DFT results

compound & system & method & remark & calculated gap of the cell at Γ (before the molecule comes) [eV] & calculated gap of the cell at Γ (with the molecule beside it, before it reacts) [eV] \\
\hline
amorphous TiO2 & reaction Ti-O + HF → Ti-F + H-O of one molecule with one Ti-O bond, at one 1.78 Å bond picked for a low transition state, with the attacked Ti bonded to 5 O, and the leaving O to 2 Ti at an angle of 131° to the bond & PBE0-D3(BJ) on r²SCAN+rVV10 geometries & a learned potential made the glass & 4.96 & 4.95 \\